As2Cs3Na6O12Sb (I222)
functional: HSE06
calculated minimum vertical band gap: 4.628 eV

Ba2LuBiAu2Te6 (C2/m)
functional: r²SCAN
calculated minimum vertical band gap: 1.281 eV

C14H24Ge2 (C2/m), 4 GPa
functional: HSE06+D3
calculated minimum vertical band gap: 5.531 eV

As3CsMgZn3 (Pmm2)
functional: HSE06
calculated minimum vertical band gap: 1.025 eV
optical transition energy (median): 4.454 eV